{"compound": "initially bare TiN(100), then modified (N replaced by 3 Cl: 2.8 per nm²)", "system": "recoil ejection of Cl from the surface, kick along the outward normal to the Cl atom, which has 3 Cl-Ti bonds to the surface and lies 1.02 Å below the highest atom, 0.71 nm² cell at 0 K", "method": "r2SCAN", "mean length of its Cl-Ti bonds to the surface (before the kick) [Å]": 2.66, "Bader charge of the kicked Cl (before the kick) [e]": -0.70, "mean Bader charge of the Ti bonded to it (before the kick) [e]": 1.66}